Computed values

BaCaCr2O6 in P4/mmm by PBE+U (remark: not the ground state) → DOS near EF (about ±0.2 eV) 0.659 states/eV per atom, spin polarization around the Fermi energy 90.23 %, largest atomic spin magnetic moment 2.363 μB